DFT (PBEsol) gives an osmium adatom on copper (110) (remark: the same calculation in r2SCAN+rVV10 missed its lab check on barriers; the adatom is metastable, as it's lower once it enters or rearranges the surface) a barrier for exchange with a surface atom of 0.244 eV. binary-encounter-Bethe (BEB) theory on G0W0 levels//ωB97X-D3(BJ) predicts that gaseous PdH (name: palladium monohydride) (remark: not checked against measurements) has a total electron-impact ionization cross section at 10 eV of 0.232 Å², a total electron-impact ionization cross section at 12 eV of 1.02 Å², a total electron-impact ionization cross section at 15 eV of 2.30 Å², a total electron-impact ionization cross section at 20 eV of 3.97 Å², a total electron-impact ionization cross section at 30 eV of 5.93 Å² and a total electron-impact ionization cross section at 50 eV of 7.34 Å². HSE06//r2SCAN+rVV10 predicts that non-crystalline Si2N2O with surface densities of 1.7 NH2, 3.4 OH and 3.4 NH per nm², after adsorbing 5.1 HF per nm² (surface area of 1.18 nm² per cell) (remark: a rebuilt layer, which a real surface needn't reach; one patch of a glass that a learned potential made; the starting surface has a lower form) has a shift of the vacuum level from the unmodified surface (against the potential deep in the slab) of 0.11 eV. DD-r2SCAN predicts that N_O-Y_Hf in monoclinic HfO2 (space group No. 14) (lowest formation energy configuration for each q) (remark: not checked against measurements) has a relaxation volume (charge +3, Fermi level at the valence band top) of 13.6 Å³ and a relaxation volume (charge +3, Fermi level at the conduction band bottom) of 17.4 Å³. PBEsol on HSE06 geometries gives Hf_Al-Sc_Al in Al1 N1 (charge 0, spin 1/2, about C1 symmetry, nucleus: Al with 4 N at 1.88 to 1.89 Å, 5.4 Å from the atom with the most spin) a quadrupole coupling eQVzz/h of ²⁷Al of 1.81 MHz and a net spin on the atom (in its Voronoi cell) of 0.006 electrons. optB88-vdW//rev-vdW-DF2 gives chd adsorbed on Ru(0001) precovered with 2.5 acac per nm² (1.59 nm² cell, acac: acetylacetonate, chd: 1,3-cyclohexadiene) (remark: the same calculation in rev-vdW-DF2 missed its lab check on clean surfaces) an adsorption energy (negative if bound) of -1.40 eV. ωB97M-V/SMD//B3LYP-D4 gives the aqueous cleavage of the Si-Si bond of SiF3-SiF3 (a cluster model of silicon) by F⁻ (3 further explicit waters, etchant at 1 mol/L, associative path) (remark: this method missed its lab check; in ωB97M-V/SMD it lies below a neighboring minimum, so is no barrier from that side) a Gibbs energy of the fourth transition state relative to the separated reactants (H transfer, 25 °C) of -56.9 kJ/mol and a Gibbs energy of the fifth transition state relative to the separated reactants (Si-O forms and 2 H transfers, 25 °C) of -54.2 kJ/mol. r2SCAN with semicore states predicts that an O atom (bonded to 1 In and 2 Ga at 1.87 to 2.29 Å) in amorphous In-Ga-O with In:Ga = 2:1 (quenched sample no. 8, free of defects) (remark: such values missed their lab check; a learned potential made the glass) has a quadrupole coupling C_Q of ¹⁷O of 2.39 MHz. ωB97M-V//ωB97X-D3(BJ) gives the gas-phase protolysis TaH(NH2)2Cp2 + NH3 → Ta(NH2)3Cp2 + H2 (remark: this method missed its lab check on transition metals' reaction enthalpies) a reaction enthalpy at 298 K of -4.7 kJ/mol, a Gibbs energy of reaction at 100 °C and 1 bar of 1.5 kJ/mol, a Gibbs energy of reaction at 200 °C and 1 bar of 2.5 kJ/mol, a Gibbs energy of reaction at 300 °C and 1 bar of 3.1 kJ/mol and a Gibbs energy of reaction at 400 °C and 1 bar of 3.2 kJ/mol. r2SCAN+rVV10 predicts that the removal of one surface atom as SiI(g) on initially bare 4H-SiC(11-20) after adsorption of 1.9 I per nm² (surface area of 1.07 nm² per cell) (remark: not checked against measurements; an upper bound) has a removal energy (at the easiest site found, with any ligands taken from the surface) of 8.97 eV. r2SCAN+rVV10 predicts that substrate-free 1L 2H-MoSe2 with one Zr adatom (remark: the same atoms are lower as another defect; such values missed their lab check) has a transition level above valence band (+1/0) of 0.92 eV, a transition level below conduction band (+1/0) of 0.65 eV, a transition level relative to the vacuum level (+1/0) of -4.66 eV, a transition level above valence band (0/-1) of 1.77 eV, a transition level below conduction band (0/-1) of -0.19 eV and a transition level relative to the vacuum level (0/-1) of -3.81 eV. TASK predicts that a Ge vacancy near the interface of SiO2 on Si0.5Ge0.5(001) strained to Si (4.9 Å into the Si0.5Ge0.5 from interface 1, at a site bonded to 2 Ge + 2 Si) (remark: one site in one model; the defect moves or rebonds away from this site; its rebonding leaves an atom further out short of a bond; not converged with the cell's size; the same calculation in HSE06 missed its lab check) has a transition level above valence band of Si0.5Ge0.5 (-1/-2) of 0.10 eV. r2SCAN+rVV10 predicts that one Re atom on free-standing monolayer 1T-HfSe2 with one Se vacancy in the upper face (remark: not checked against measurements) has a barrier to pass through the sheet from where it lands (from above) of 1.20 eV and a barrier to pass through the sheet from where it lands (from below) of 1.51 eV. r2SCAN on HSE06 geometries gives Li_Ga-Mn_Ga in Ga1 N1 (charge -2, spin 2, about Cs symmetry, nucleus: Ga with 4 N at 1.91 to 1.95 Å, 3.22 Å from the atom with the most spin) (remark: the isotropic part lacks core polarization; in a test radical the isotropic part was over 25% off the all-electron value) an isotropic ⁶⁹Ga hyperfine coupling a of 15.2 MHz and an axial ⁶⁹Ga hyperfine coupling b (A∥ = a + 2b) of 0.85 MHz. TASK on r2SCAN geometries gives As-site-doped GaAs (F-43m) with 6.9×10²⁰ Cl atoms per cm³ (3.12% of that sublattice) (non-SOC calculation, ordered array of charge-neutral dopants, local symmetry C2v, undoped lattice constants from r2SCAN) (remark: not checked against measurements) a shift on doping of the lowest level into which the valence band edge splits of -0.117 eV, a spectral weight of the lowest level into which the valence band edge splits of 59 %, a shift on doping of the second-lowest level into which the valence band edge splits of 0.078 eV and a spectral weight of the second-lowest level into which the valence band edge splits of 29 %. transition-state theory on PBEsol predicts that a single Rh adatom at a type-A step edge (square microfacet) of Hf(0001) (remark: the same calculation in r2SCAN+rVV10 missed its lab check on barriers) has a rate per path of descending the step by a hop (25 °C) of 0.017 s⁻¹, a rate per path of descending the step by a hop (100 °C) of 12 s⁻¹, a rate per path of descending the step by a hop (250 °C) of 21000 s⁻¹ and a rate per path of descending the step by a hop (400 °C) of 1.3e+06 s⁻¹.